Calculated properties

| formula | symmetry | system | theory | remark | result |
|---|---|---|---|---|---|
| cubic antiperovskite Ca3OSn | - | +2.25% biaxial strain in the (110) plane | HSE06 | - | lowest zone-centre optic mode frequency (negative when imaginary) 98.22 cm^-1 |
| AlGa2InO6 | R-3, No. 148 | - | HSE06 | - | lowest zone-centre optic mode frequency (negative when imaginary) 116.9 cm^-1 |
| cobalt metaborate | C2/c, No. 15 | - | PBEsol | not the ground state | lowest zone-centre optic mode frequency (negative when imaginary) 210.4 cm^-1 |
| PbSSeZn | P-6m2, No. 187 | - | LDA | - | lowest zone-centre optic mode frequency (negative when imaginary) -44.66 cm^-1 |
| Ta2Ni2Sn | Cmmm | - | PBEsol | - | lowest zone-centre optic mode frequency (negative when imaginary) 78.80 cm^-1 |
| MgO2Sr | P3121, No. 152 | - | HSE06 | - | lowest zone-centre optic mode frequency (negative when imaginary) 61.35 cm^-1 |
| LaRh2B2C | I4/mmm | - | PBEsol | - | lowest zone-centre optic mode frequency (negative when imaginary) 108.5 cm^-1 |
| F2NiO2 | P-1, No. 2 | on the lattice of PdO2F2 | rVV10 | - | lowest zone-centre optic mode frequency (negative when imaginary) 125.4 cm^-1 |
| Al4S7Sr | C2/c, No. 15 | +2% uniaxial strain along [010], other dimensions held | PBEsol | - | lowest zone-centre optic mode frequency (negative when imaginary) 29.24 cm^-1; direction-averaged optical dielectric constant 4.594; long-wavelength refractive index n_∞ averaged over polarisation directions 2.143 |
| Ge2MoRu3 | P4/mmm, No. 123 | - | HSE06 | - | lowest zone-centre optic mode frequency (negative when imaginary) 93.71 cm^-1 |
| PdCo3GeSi3 | R3 | - | PBEsol | - | lowest zone-centre optic mode frequency (negative when imaginary) 131.9 cm^-1 |
| CHfN3Nb3 | Pm-3m, No. 221 | - | PET-OMAD-S (machine-learned potential) | - | lowest zone-centre optic mode frequency (negative when imaginary) -118.9 cm^-1 |
| AlCuNi4P | P4/mmm, No. 123 | - | SevenNet-0 (machine-learned potential) | - | lowest zone-centre optic mode frequency (negative when imaginary) 99.39 cm^-1 |
| C2Nb4SiZn | P-6m2, No. 187 | - | SevenNet-0 (machine-learned potential) | - | lowest zone-centre optic mode frequency (negative when imaginary) 63.18 cm^-1 |
| AlF6Y | Fm-3m, No. 225 | +1.5% biaxial strain in the (001) plane | BLYP | - | lowest zone-centre optic mode frequency (negative when imaginary) 58.82 cm^-1; direction-averaged optical dielectric constant 1.926; long-wavelength refractive index n_∞ averaged over polarisation directions 1.388; extraordinary minus ordinary refractive index -0.003 |
| Al2Sr | P6/mmm, No. 191 | - | LDA | - | lowest zone-centre optic mode frequency (negative when imaginary) 158.4 cm^-1 |